## TaIr3Al2 (space group P4/mmm)
PET-MAD-S 1.6 (machine-learned potential) results
enthalpy of formation: -0.93 eV per atom

## Hg5ZnSe5Te (space group P3)
r²SCAN results
enthalpy of formation: -0.31 eV per atom

## MgZnCu2N (space group P4/mmm)
vdW-DF-cx results
remark: doubtful: it includes the strain energy of another functional's geometry
enthalpy of formation: 0.24 eV per atom

## Pd4Zn5 (space group I4/mmm)
GGA-PBEsol results
enthalpy of formation: -0.39 eV per atom

## MgSiAsP (space group C2), C2 ordering
HSE results
enthalpy of formation: -0.45 eV per atom

## Pt3AgNi4 (space group P2/m)
GGA-PBEsol results
enthalpy of formation: 0.02 eV per atom

## Ta3TeSe5 (space group Cm)
r²SCAN results
remark: doubtful: it includes the strain energy of another functional's geometry
enthalpy of formation: -0.83 eV per atom

## HgPb3Se2Te2 (space group Cmmm)
revTPSS results
enthalpy of formation: -0.35 eV per atom

## KSbSeTe (space group R3m)
r²SCAN results
enthalpy of formation: -0.70 eV per atom

## MgLa2C2 (space group I4/mmm)
r²SCAN results
enthalpy of formation: -0.02 eV per atom

## LiLuNiPb (space group F-43m)
PET-OMat-S (machine-learned potential) results
enthalpy of formation: -0.38 eV per atom

## CoAl2 (space group Fm-3m)
r²SCAN results
enthalpy of formation: -0.22 eV per atom

## SrP6 (space group Fddd)
LDA results
remark: doubtful: it includes the strain energy of another functional's geometry
enthalpy of formation: -0.20 eV per atom

## Ti4C3Pb (space group R-3m)
optPBE-vdW results
remark: doubtful: it includes the strain energy of another functional's geometry
enthalpy of formation: -0.79 eV per atom

## Au4Ag4Sn (space group I4/mmm)
r²SCAN results
enthalpy of formation: -0.05 eV per atom

## CuZn2GaTe4 (space group I-42m)
MACE-MPA-0 (machine-learned potential) results
enthalpy of formation: -0.40 eV per atom

## Mg3Hg3Se5Te (space group P3m1)
AM05 results
remark: doubtful: it includes the strain energy of another functional's geometry
enthalpy of formation: -0.65 eV per atom

## InAl2BP4 (space group Cm)
LAK results
remark: doubtful: it includes the strain energy of another functional's geometry
enthalpy of formation: -0.34 eV per atom

## Ir4Zn3Sn (space group I4/mmm)
GGA-PBEsol results
enthalpy of formation: -0.17 eV per atom

## CrAl (space group P4/nmm)
HSE results
enthalpy of formation: 0.36 eV per atom

## K2Au2TiSe4 (space group C222)
r²SCAN results
enthalpy of formation: -0.99 eV per atom

## Ba4CrCuF12 (space group C2/m)
r²SCAN results
enthalpy of formation: -3.65 eV per atom

## Hf3Zr3RuBi2 (space group P-62m)
TPSS results
remark: doubtful: it includes the strain energy of another functional's geometry
enthalpy of formation: -0.38 eV per atom

## CsTlCu2Br4 (space group I222)
LDA results
remark: doubtful: it includes the strain energy of another functional's geometry
enthalpy of formation: -0.92 eV per atom